First-principles data

Q: What does DFT (r2SCAN) give for the (110) surface of BaPt2Ga2 in P21/c (remark: on (110), next to Pt)?
A: The r2SCAN dissociative adsorption energy of H₂ (adjacent fragments) is -0.60 eV.

Q: What does DFT (r2SCAN) give for La₁₂Ni₆Ge in Im3̄?
A: The incompressibility is 39 GPa.